DFT results

| Crystal | Symmetry | System | Method | Remark | Result |
|---|---|---|---|---|---|
| MoCoNiSi3 | R3m | +0.8% biaxial strain in the (0001) plane | PET-OMAD-S (machine-learned potential) | - | E_strained − E_unstrained 1.560 meV per atom; direction-averaged in-plane stress σip (positive for tension) 1.901 GPa |
| Si3C2Ge | Imm2 | -2% biaxial strain in the (001) plane | PET-OMat-S (machine-learned potential) | - | E_strained − E_unstrained 8.860 meV per atom; direction-averaged in-plane stress σip (positive for tension) -5.361 GPa |
| ZnS (zinc(II) sulfide) | P63mc | +3% biaxial strain in (0001), no Poisson relaxation | Stillinger-Weber (force field) | - | E_strained − E_unstrained 16.73 meV per atom; direction-averaged in-plane stress σip (positive for tension) 4.517 GPa |
| Sn2GeSi | R3m | -2% uniaxial strain along [0001] | GFN1-xTB (tight binding) | - | E_strained − E_unstrained 2.734 meV per atom; uniaxial stress (tension positive) -1.458 GPa |
| ZnMgO2 | R-3m | uniaxial strain ∥ [11-20]: +0.5% | PBEsol | - | E_strained − E_unstrained 0.149 meV per atom; uniaxial stress (tension positive) 1.212 GPa |
| AlInCu2O4 | P2/m | +1.5% uniaxial deformation along [010], cell otherwise fixed | SevenNet-0+D3(BJ) (machine-learned potential) | - | E_strained − E_unstrained 1.536 meV per atom; uniaxial stress (tension positive) 2.694 GPa |
| cubic NbSrO3 | - | -0.5% (001) biaxial strain | PET-MAD-S 1.6 (machine-learned potential) | - | E_strained − E_unstrained 0.841 meV per atom; direction-averaged in-plane stress σip (positive for tension) -2.066 GPa |
| AuNi3 | Imm2 | +1.5% biaxial strain in (010), no Poisson relaxation | MACE-MPA-0 (machine-learned potential) | - | E_strained − E_unstrained 6.831 meV per atom; direction-averaged in-plane stress σip (positive for tension) 5.439 GPa |
| Ba2LiNaAs2 | P-62m | +3% (10-10) biaxial strain | CHGNet 0.3.0 (machine-learned potential) | - | E_strained − E_unstrained 4.079 meV per atom; direction-averaged in-plane stress σip (positive for tension) 0.782 GPa |
| Sn3Se2Te | P-3m1 | +1.5% biaxial strain in (0001), no Poisson relaxation | SevenNet-0 (machine-learned potential) | - | E_strained − E_unstrained 3.372 meV per atom; direction-averaged in-plane stress σip (positive for tension) 1.174 GPa |
| BaSrTi2O6 (BST 50/50) | Fm-3m | -3% (001) biaxial strain | rigid-ion Morse (force field) | - | E_strained − E_unstrained 17.84 meV per atom; direction-averaged in-plane stress σip (positive for tension) -8.027 GPa |
| AlIn2Sb3 | P3m1 | uniaxial strain ∥ [11-20]: +1% | LDA | - | E_strained − E_unstrained 0.506 meV per atom; uniaxial stress (tension positive) 0.660 GPa |
| BiSbSe3 | Pnma | uniaxial strain ∥ [010]: -3% | PET-OMat-S+D3(BJ) (machine-learned potential) | - | E_strained − E_unstrained 4.093 meV per atom; uniaxial stress (tension positive) -1.658 GPa |
| PbSn | R-3m | +3% biaxial strain in the (10-10) plane | MACE-MPA-0 (machine-learned potential) | - | E_strained − E_unstrained 7.168 meV per atom; direction-averaged in-plane stress σip (positive for tension) 1.266 GPa |
| VNbO5 | Cc | uniaxial strain ∥ [001]: +4.5% | PBE | - | E_strained − E_unstrained 6.679 meV per atom; uniaxial stress (tension positive) 4.038 GPa |
| Ba2FeNbO6 | P4/mmm | -1% biaxial strain in the (110) plane | PET-OMat-S (machine-learned potential) | not the ground state | E_strained − E_unstrained 2.437 meV per atom; direction-averaged in-plane stress σip (positive for tension) -2.833 GPa |
| Ga3InTeSe3 | P3m1 | uniaxial strain ∥ [11-20]: +2% | PET-OMat-S+D3(BJ) (machine-learned potential) | - | E_strained − E_unstrained 1.900 meV per atom; uniaxial stress (tension positive) 1.156 GPa |
| zinc-blende AlAs | F-43m | +1.5% biaxial strain in the (001) plane, other dimensions held | PET-OMat-S+D3(BJ) (machine-learned potential) | - | E_strained − E_unstrained 5.060 meV per atom; direction-averaged in-plane stress σip (positive for tension) 2.309 GPa |
| In3NPAs | Imm2 | applied [010]–[001] shear of +6.75% | PBEsol | - | E_strained − E_unstrained 12.27 meV per atom; shear stress 2.599 GPa |
| ZnHgCdTe3 | P3m1 | uniaxial strain ∥ [11-20]: +0.8% | PBE | - | E_strained − E_unstrained 0.201 meV per atom; uniaxial stress (tension positive) 0.290 GPa |
| Ta2Nb2AsP3 | Pmm2 | +1.2% uniaxial strain along [100] | PBEsol | - | E_strained − E_unstrained 1.694 meV per atom; uniaxial stress (tension positive) 2.954 GPa |
| MoAl3 | I4/mmm | -0.8% uniaxial strain along [110] | EAM (force field) | doubtful: it relaxed to a cell whose proportions differ from the given one's by over 8% | E_strained − E_unstrained 0.210 meV per atom; uniaxial stress (tension positive) -0.526 GPa |
| Ru9Re | P-6m2 | +1% (0001) biaxial strain | GFN1-xTB (tight binding) | - | E_strained − E_unstrained 4.081 meV per atom; direction-averaged in-plane stress σip (positive for tension) 4.215 GPa |
| AuLi2Sb | F-43m | uniaxial strain ∥ [111]: +1.6% | MACE-MPA-0 (machine-learned potential) | - | E_strained − E_unstrained 1.292 meV per atom; uniaxial stress (tension positive) 1.403 GPa |
| AlGa4InN6 | Cm | uniaxial strain ∥ [100]: -1% | MACE-MPA-0 (machine-learned potential) | - | E_strained − E_unstrained 0.912 meV per atom; uniaxial stress (tension positive) -2.398 GPa |
| Zr3HfO8 | P-4m2 | +1% (001) biaxial strain | PET-OMat-S (machine-learned potential) | - | E_strained − E_unstrained 3.813 meV per atom; direction-averaged in-plane stress σip (positive for tension) 5.231 GPa |
| half-Heusler titanium cobalt antimonide | - | -1.2% (111) biaxial strain | PBE | - | E_strained − E_unstrained 4.105 meV per atom; direction-averaged in-plane stress σip (positive for tension) -3.084 GPa |
| Ti2Zr2HfN5 | R3m | +0.75% (0001) biaxial strain | PBEsol | doubtful | E_strained − E_unstrained 1.820 meV per atom |
| tetragonal lead titanium oxide | - | uniaxial strain ∥ [110]: +0.75% | PBE | - | E_strained − E_unstrained 0.417 meV per atom; uniaxial stress (tension positive) 1.225 GPa |
| AlGa3As4 | Cm | +4.5% uniaxial deformation along [001], cell otherwise fixed | PET-OMat-S (machine-learned potential) | - | E_strained − E_unstrained 15.53 meV per atom; uniaxial stress (tension positive) 4.514 GPa |
| SiO2 (silicon dioxide) | P6222 | uniaxial strain ∥ [1-100]: -3.6% | Vashishta (force field) | - | E_strained − E_unstrained 3.659 meV per atom; uniaxial stress (tension positive) -2.348 GPa |
| MgZnSnO4 | Imma | +2.4% biaxial strain in the (001) plane | PBEsol | - | E_strained − E_unstrained 5.309 meV per atom; direction-averaged in-plane stress σip (positive for tension) 3.090 GPa |